Calculated properties

When TiSi$_3$O$_8$ [No. 81] (constrained to the GeSi$_3$O$_8$ lattice) is calculated with HSE06+BSE, the binding energy of the lowest Q = 0 exciton is 2.624 eV, the lowest bright exciton energy is 4.342 eV and the index of refraction at 589 nm (excitons included) is 1.635. When Ca2ScNbO6 [R-3] (on the lattice of Sr2ScNbO6) is calculated with HSE06+BSE, the binding energy of the lowest Q = 0 exciton is 0.872 eV, the lowest bright exciton energy is 4.154 eV and the index of refraction at 589 nm (excitons included) is 2.208. We ran HSE06+BSE on K$_2$PbSe$_2$O$_8$ [No. 166] and found that its binding energy of the lowest Q = 0 exciton is 1.548 eV, its lowest bright exciton energy is 4.116 eV and its index of refraction at 589 nm (excitons included) is 1.934. When Na2LiInBr2Cl4 [P1] is calculated with HSE06+BSE, the binding energy of the lowest Q = 0 exciton is 1.725 eV, the lowest bright exciton energy is 3.207 eV and the index of refraction at 589 nm (excitons included) is 1.867. We ran HSE06+BSE on NaLaTi2O6 [C2/m] (remark: doubtful) and found that its binding energy of the lowest Q = 0 exciton is 1.331 eV, its lowest bright exciton energy is 3.992 eV and its index of refraction at 589 nm (excitons included) is 1.972. When MgCN$_2$ [No. 166] (ε$_{biax}$ = +2.25% in the (0001) plane, all other strains zero) is calculated with HSE06+BSE, the binding energy of the lowest Q = 0 exciton is 1.252 eV and the index of refraction at 589 nm (excitons included) is 1.922. We ran HSE06+BSE on wolframite-type ScTaO4 [P2/c] and found that its binding energy of the lowest Q = 0 exciton is 0.698 eV, its lowest bright exciton energy is 5.291 eV and its index of refraction at 589 nm (excitons included) is 2.282. We ran G0W0+BSE on K$_2$FBr [No. 166] and found that its binding energy of the lowest Q = 0 exciton is 1.128 eV, its lowest bright exciton energy is 5.995 eV and its index of refraction at 589 nm (excitons included) is 1.563. We ran HSE06+BSE on BeS [No. 164] and found that its binding energy of the lowest Q = 0 exciton is 0.737 eV, its lowest bright exciton energy is 5.321 eV and its index of refraction at 589 nm (excitons included) is 2.291. When CsN$_3$ [No. 123] is calculated with HSE06+BSE, the binding energy of the lowest Q = 0 exciton is 2.827 eV. When Rb$_2$SeCl$_6$ [No. 225] (constrained to the Rb$_2$SnCl$_6$ lattice) is calculated with HSE06+BSE, the binding energy of the lowest Q = 0 exciton is 1.149 eV and the lowest bright exciton energy is 2.672 eV. When AsF$_3$ [No. 63] is calculated with G0W0+BSE, the binding energy of the lowest Q = 0 exciton is 1.211 eV, the lowest bright exciton energy is 6.190 eV and the index of refraction at 589 nm (excitons included) is 1.700. We ran HSE06+BSE on Na4OI2 [I4/mmm] and found that its binding energy of the lowest Q = 0 exciton is 0.588 eV, its lowest bright exciton energy is 3.089 eV and its index of refraction at 589 nm (excitons included) is 2.073. We ran HSE06+BSE on NaSrTlCl$_6$ [No. 149] and found that its binding energy of the lowest Q = 0 exciton is 1.465 eV and its lowest bright exciton energy is 2.273 eV. We ran HSE06+BSE on wurtzite-derived Mg$_2$PN$_3$ and found that its binding energy of the lowest Q = 0 exciton is 0.579 eV and its index of refraction at 589 nm (excitons included) is 2.112. As measured, unstrained MoO3 (Pnma) has a refractive index of 2.3. We ran HSE06+BSE on MoO3 [P63] (+2.4% biaxial strain in the (10-10) plane, other dimensions held) and found that its binding energy of the lowest Q = 0 exciton is 0.694 eV, its lowest bright exciton energy is 3.330 eV and its index of refraction at 589 nm (excitons included) is 2.543.